gas-phase reaction SnMe3(NSi2H6) → SnMe3 + NSi2H6, NSi2H6: disilylamido by a collision-limit estimate on r²SCAN-D4//PBE0-D3(BJ) (remark: not checked against measurements) → common logarithm of an upper bound on the high-pressure-limit rate constant in s⁻¹ at 200 °C -17.8, common logarithm of an upper bound on the high-pressure-limit rate constant in s⁻¹ at 300 °C -11.4, common logarithm of an upper bound on the high-pressure-limit rate constant in s⁻¹ at 400 °C -6.8
gas-phase reaction InMe2(SMe) → InMe2 + SMe by a collision-limit estimate on ωB97M(2)//PBE0-D3(BJ) (remark: not checked against measurements) → common logarithm of an upper bound on the high-pressure-limit rate constant in s⁻¹ at 200 °C -15.7, common logarithm of an upper bound on the high-pressure-limit rate constant in s⁻¹ at 300 °C -9.7, common logarithm of an upper bound on the high-pressure-limit rate constant in s⁻¹ at 400 °C -5.5
gas-phase reaction GeCl2(OH2) → GeCl2 + H2O by a collision-limit estimate on r²SCAN-D4//PBE0-D3(BJ) (remark: not checked against measurements) → common logarithm of an upper bound on the high-pressure-limit rate constant in s⁻¹ at 200 °C 10.5, common logarithm of an upper bound on the high-pressure-limit rate constant in s⁻¹ at 300 °C 11.6, common logarithm of an upper bound on the high-pressure-limit rate constant in s⁻¹ at 400 °C 12.3
the gas-phase reaction Al(EtCp)3 → Al(EtCp)2 + EtCp by a collision-limit estimate on PBE0-D3(BJ) (remark: not checked against measurements) → common logarithm of an upper bound on the high-pressure-limit rate constant in s⁻¹ at 200 °C -8.0, common logarithm of an upper bound on the high-pressure-limit rate constant in s⁻¹ at 300 °C -2.9, common logarithm of an upper bound on the high-pressure-limit rate constant in s⁻¹ at 400 °C 0.7
the gas-phase reaction AlMe2(Me-amd) → AlMe2 + Me-amd, Me-amd: N,N'-dimethylacetamidinato by a collision-limit estimate on ωB97M(2)//PBE0-D3(BJ) (remark: not checked against measurements) → common logarithm of an upper bound on the high-pressure-limit rate constant in s⁻¹ at 200 °C -36.0, common logarithm of an upper bound on the high-pressure-limit rate constant in s⁻¹ at 300 °C -26.3, common logarithm of an upper bound on the high-pressure-limit rate constant in s⁻¹ at 400 °C -19.4
the gas-phase reaction [Cu(OiPr)]2 → 2 Cu(OiPr) by a collision-limit estimate on CCSD(T)//PBE0-D3(BJ) (remark: not checked against measurements) → common logarithm of an upper bound on the high-pressure-limit rate constant in s⁻¹ at 200 °C -8.6, common logarithm of an upper bound on the high-pressure-limit rate constant in s⁻¹ at 300 °C -3.7, common logarithm of an upper bound on the high-pressure-limit rate constant in s⁻¹ at 400 °C -0.3
gas-phase reaction [InMe2F]2 → 2 InMe2F by a collision-limit estimate on ωB97M-V//PBE0-D3(BJ) (remark: not checked against measurements) → common logarithm of an upper bound on the high-pressure-limit rate constant in s⁻¹ at 200 °C -2.7, common logarithm of an upper bound on the high-pressure-limit rate constant in s⁻¹ at 300 °C 1.0, common logarithm of an upper bound on the high-pressure-limit rate constant in s⁻¹ at 400 °C 3.6
gas-phase reaction Ga(NH2)2(NMe2) → Ga(NH2)2 + NMe2 by a collision-limit estimate on ωB97M-V//PBE0-D3(BJ) (remark: not checked against measurements) → common logarithm of an upper bound on the high-pressure-limit rate constant in s⁻¹ at 200 °C -15.3, common logarithm of an upper bound on the high-pressure-limit rate constant in s⁻¹ at 300 °C -9.3, common logarithm of an upper bound on the high-pressure-limit rate constant in s⁻¹ at 400 °C -5.1
gas-phase reaction TeCl(NH2) → TeCl + NH2 by a collision-limit estimate on CCSD(T)//PBE0-D3(BJ) (remark: not checked against measurements; spin-orbit coupling is treated only roughly) → common logarithm of an upper bound on the high-pressure-limit rate constant in s⁻¹ at 200 °C -8.1, common logarithm of an upper bound on the high-pressure-limit rate constant in s⁻¹ at 300 °C -3.7, common logarithm of an upper bound on the high-pressure-limit rate constant in s⁻¹ at 400 °C -0.6
gas-phase reaction GeH3Et → GeH3 + Et by a collision-limit estimate on CCSD(T)//PBE0-D3(BJ) (remark: not checked against measurements) → common logarithm of an upper bound on the high-pressure-limit rate constant in s⁻¹ at 200 °C -15.6, common logarithm of an upper bound on the high-pressure-limit rate constant in s⁻¹ at 300 °C -9.6, common logarithm of an upper bound on the high-pressure-limit rate constant in s⁻¹ at 400 °C -5.4
gas-phase reaction Ge(OH)3 → Ge(OH)2 + OH by a collision-limit estimate on CCSD(T)//PBE0-D3(BJ) (remark: not checked against measurements) → common logarithm of an upper bound on the high-pressure-limit rate constant in s⁻¹ at 200 °C -4.6, common logarithm of an upper bound on the high-pressure-limit rate constant in s⁻¹ at 300 °C -0.9, common logarithm of an upper bound on the high-pressure-limit rate constant in s⁻¹ at 400 °C 1.7
gas-phase reaction Sb(iPr)3 → Sb(iPr)2 + iPr by a collision-limit estimate on ωB97M-V//PBE0-D3(BJ) (remark: not checked against measurements) → common logarithm of an upper bound on the high-pressure-limit rate constant in s⁻¹ at 200 °C -3.6, common logarithm of an upper bound on the high-pressure-limit rate constant in s⁻¹ at 300 °C 0.5, common logarithm of an upper bound on the high-pressure-limit rate constant in s⁻¹ at 400 °C 3.5
the gas-phase reaction Mo(CO)5(PH3) → Mo(CO)4(PH3) + CO by a collision-limit estimate on r²SCAN-D4//PBE0-D3(BJ) (remark: not checked against measurements) → common logarithm of an upper bound on the high-pressure-limit rate constant in s⁻¹ at 200 °C -1.9, common logarithm of an upper bound on the high-pressure-limit rate constant in s⁻¹ at 300 °C 1.4, common logarithm of an upper bound on the high-pressure-limit rate constant in s⁻¹ at 400 °C 3.8
gas-phase reaction TeEtCl → TeCl + Et by a collision-limit estimate on r²SCAN-D4//PBE0-D3(BJ) (remark: not checked against measurements; spin-orbit coupling is treated only roughly) → common logarithm of an upper bound on the high-pressure-limit rate constant in s⁻¹ at 200 °C -2.9, common logarithm of an upper bound on the high-pressure-limit rate constant in s⁻¹ at 300 °C 0.8, common logarithm of an upper bound on the high-pressure-limit rate constant in s⁻¹ at 400 °C 3.4
gas-phase reaction ZnMe(NEtMe) → ZnMe + NEtMe by a collision-limit estimate on PBE0-D3(BJ) (remark: not checked against measurements) → common logarithm of an upper bound on the high-pressure-limit rate constant in s⁻¹ at 200 °C -12.1, common logarithm of an upper bound on the high-pressure-limit rate constant in s⁻¹ at 300 °C -6.8, common logarithm of an upper bound on the high-pressure-limit rate constant in s⁻¹ at 400 °C -3.0
gas-phase reaction AlMeCl2(NCMe) → AlMeCl2 + MeCN, NCMe: acetonitrile by a collision-limit estimate on PBE0-D3(BJ) (remark: not checked against measurements) → common logarithm of an upper bound on the high-pressure-limit rate constant in s⁻¹ at 200 °C 6.0, common logarithm of an upper bound on the high-pressure-limit rate constant in s⁻¹ at 300 °C 7.9, common logarithm of an upper bound on the high-pressure-limit rate constant in s⁻¹ at 400 °C 9.2
the gas-phase reaction Pd(PF3)4 → Pd(PF3)3 + PF3 by a collision-limit estimate on CCSD(T)//PBE0-D3(BJ) (remark: not checked against measurements) → common logarithm of an upper bound on the high-pressure-limit rate constant in s⁻¹ at 200 °C 11.5
gas-phase reaction Ge(OH) → Ge + OH by a collision-limit estimate on ωB97M(2)//PBE0-D3(BJ) (remark: not checked against measurements) → common logarithm of an upper bound on the high-pressure-limit rate constant in s⁻¹ at 200 °C -30.0, common logarithm of an upper bound on the high-pressure-limit rate constant in s⁻¹ at 300 °C -22.1, common logarithm of an upper bound on the high-pressure-limit rate constant in s⁻¹ at 400 °C -16.5
gas-phase reaction In(SiH3)3 → In(SiH3)2 + SiH3 by a collision-limit estimate on CCSD(T)//PBE0-D3(BJ) (remark: not checked against measurements) → common logarithm of an upper bound on the high-pressure-limit rate constant in s⁻¹ at 200 °C -9.3, common logarithm of an upper bound on the high-pressure-limit rate constant in s⁻¹ at 300 °C -4.5, common logarithm of an upper bound on the high-pressure-limit rate constant in s⁻¹ at 400 °C -1.1
gas-phase reaction ZnCl(hfac) → ZnCl + hfac, hfac: hexafluoroacetylacetonato by a collision-limit estimate on r²SCAN-D4//PBE0-D3(BJ) (remark: not checked against measurements) → common logarithm of an upper bound on the high-pressure-limit rate constant in s⁻¹ at 200 °C -25.2, common logarithm of an upper bound on the high-pressure-limit rate constant in s⁻¹ at 300 °C -17.3, common logarithm of an upper bound on the high-pressure-limit rate constant in s⁻¹ at 400 °C -11.8
gas-phase reaction [Sn(OtBu)2]2 → 2 Sn(OtBu)2 by a collision-limit estimate on ωB97M-V//PBE0-D3(BJ) (remark: not checked against measurements) → common logarithm of an upper bound on the high-pressure-limit rate constant in s⁻¹ at 200 °C 1.4, common logarithm of an upper bound on the high-pressure-limit rate constant in s⁻¹ at 300 °C 4.8, common logarithm of an upper bound on the high-pressure-limit rate constant in s⁻¹ at 400 °C 7.2
gas-phase reaction Ag(OEt) → Ag + OEt by a collision-limit estimate on CCSD(T)//PBE0-D3(BJ) (remark: not checked against measurements) → common logarithm of an upper bound on the high-pressure-limit rate constant in s⁻¹ at 200 °C -4.1, common logarithm of an upper bound on the high-pressure-limit rate constant in s⁻¹ at 300 °C -0.5, common logarithm of an upper bound on the high-pressure-limit rate constant in s⁻¹ at 400 °C 2.0
gas-phase reaction SnH3(NMe2) → SnH2(NMe2) + H by a collision-limit estimate on r²SCAN-D4//PBE0-D3(BJ) (remark: not checked against measurements) → common logarithm of an upper bound on the high-pressure-limit rate constant in s⁻¹ at 200 °C -13.6, common logarithm of an upper bound on the high-pressure-limit rate constant in s⁻¹ at 300 °C -8.3, common logarithm of an upper bound on the high-pressure-limit rate constant in s⁻¹ at 400 °C -4.6
gas-phase reaction Sr(NH2)2 → Sr(NH2) + NH2 by a collision-limit estimate on r²SCAN-D4//PBE0-D3(BJ) (remark: not checked against measurements) → common logarithm of an upper bound on the high-pressure-limit rate constant in s⁻¹ at 200 °C -15.1, common logarithm of an upper bound on the high-pressure-limit rate constant in s⁻¹ at 300 °C -9.6, common logarithm of an upper bound on the high-pressure-limit rate constant in s⁻¹ at 400 °C -5.7
gas-phase reaction SbH2 → SbH + H by a collision-limit estimate on CCSD(T)//PBE0-D3(BJ) (remark: not checked against measurements) → common logarithm of an upper bound on the high-pressure-limit rate constant in s⁻¹ at 200 °C -12.9, common logarithm of an upper bound on the high-pressure-limit rate constant in s⁻¹ at 300 °C -7.9, common logarithm of an upper bound on the high-pressure-limit rate constant in s⁻¹ at 400 °C -4.4
gas-phase reaction GeF4(PMe3) → GeF4 + PMe3 by a collision-limit estimate on CCSD(T)//PBE0-D3(BJ) (remark: not checked against measurements) → common logarithm of an upper bound on the high-pressure-limit rate constant in s⁻¹ at 200 °C 10.5, common logarithm of an upper bound on the high-pressure-limit rate constant in s⁻¹ at 300 °C 11.8, common logarithm of an upper bound on the high-pressure-limit rate constant in s⁻¹ at 400 °C 12.7
gas-phase reaction PH2(iPr) → PH2 + iPr by a collision-limit estimate on ωB97M(2)//PBE0-D3(BJ) (remark: not checked against measurements) → common logarithm of an upper bound on the high-pressure-limit rate constant in s⁻¹ at 200 °C -12.8, common logarithm of an upper bound on the high-pressure-limit rate constant in s⁻¹ at 300 °C -7.3, common logarithm of an upper bound on the high-pressure-limit rate constant in s⁻¹ at 400 °C -3.4
gas-phase reaction [Li(OMe)]2 → 2 Li(OMe) by a collision-limit estimate on ωB97M-V//PBE0-D3(BJ) (remark: not checked against measurements) → common logarithm of an upper bound on the high-pressure-limit rate constant in s⁻¹ at 200 °C -9.3, common logarithm of an upper bound on the high-pressure-limit rate constant in s⁻¹ at 300 °C -4.7, common logarithm of an upper bound on the high-pressure-limit rate constant in s⁻¹ at 400 °C -1.6
the gas-phase reaction Y(SH)3 → Y(SH)2 + SH by a collision-limit estimate on r²SCAN-D4//PBE0-D3(BJ) (remark: not checked against measurements) → common logarithm of an upper bound on the high-pressure-limit rate constant in s⁻¹ at 200 °C -26.1, common logarithm of an upper bound on the high-pressure-limit rate constant in s⁻¹ at 300 °C -18.5, common logarithm of an upper bound on the high-pressure-limit rate constant in s⁻¹ at 400 °C -13.1
gas-phase reaction ZnCl2(NMe3) → ZnCl2 + NMe3 by a collision-limit estimate on ωB97M-V//PBE0-D3(BJ) (remark: not checked against measurements) → common logarithm of an upper bound on the high-pressure-limit rate constant in s⁻¹ at 200 °C 5.7, common logarithm of an upper bound on the high-pressure-limit rate constant in s⁻¹ at 300 °C 7.7, common logarithm of an upper bound on the high-pressure-limit rate constant in s⁻¹ at 400 °C 9.0
gas-phase reaction Li(iPrCp) → Li + iPrCp by a collision-limit estimate on CCSD(T)//PBE0-D3(BJ) (remark: not checked against measurements) → common logarithm of an upper bound on the high-pressure-limit rate constant in s⁻¹ at 200 °C -21.1, common logarithm of an upper bound on the high-pressure-limit rate constant in s⁻¹ at 300 °C -14.4, common logarithm of an upper bound on the high-pressure-limit rate constant in s⁻¹ at 400 °C -9.7
gas-phase reaction ReO3Me → ReO3 + Me by a collision-limit estimate on ωB97M(2)//PBE0-D3(BJ) (remark: not checked against measurements) → common logarithm of an upper bound on the high-pressure-limit rate constant in s⁻¹ at 200 °C -19.0, common logarithm of an upper bound on the high-pressure-limit rate constant in s⁻¹ at 300 °C -12.4, common logarithm of an upper bound on the high-pressure-limit rate constant in s⁻¹ at 400 °C -7.9